Simulation summary

Crystal  Case  Theory  Remark  ΔG‡ at 25 °C (maximum rise in G from the reactants or any prior minimum) [kJ/mol]
aqueous cleavage of the Si-O bond of Si(C2H5)(CH3)2-OSiH3 (a cluster model of a silylated oxide or low-k film) by acid hydrolysis with H3O⁺  3 further explicit waters, etchant at 1 mol/L, an alternative to the lowest path found, associative path  ωB97M-V/SMD//B3LYP-D4  this method missed its lab check; probably too high, as the hydronium must stay beside the bond  98.4